Compound & Space group & System & Functional & Result \\
\hline
SnSi$_{4}$CGe$_{4}$ & R3m, no. 160 & - & PET-MAD-S 1.6 (machine-learned potential) & elastic stiffness c44 42.41 GPa \\
Ga$_{2}$AlSb$_{3}$ & P3m1, no. 156 & - & GLLB-SC & theoretical E$_{g}$ (direct) 0.636 eV \\
HfSnSi$_{2}$O$_{8}$ & I$\bar{4}$m2, no. 119 & -0.5% uniaxial strain along [001] & GGA-PBEsol & unit cell dimension a 6.572 Å; cell length c 5.995 Å; theoretical density 6.173 g/cm3; average distance from each atom to its closest neighbor 1.720 Å; d$_{min}$(Sn–first shell) 2.110 Å; longest center-to-vertex distance in the Sn coordination polyhedron 2.260 Å \\
HfTaSe$_{4}$ & - & 2D sheet, +1.5% biaxial strain in its plane & PET-OMat-S (machine-learned potential) & lowest Γ-point phonon frequency excluding acoustic modes (imaginary reported as negative) 64.55 1/cm \\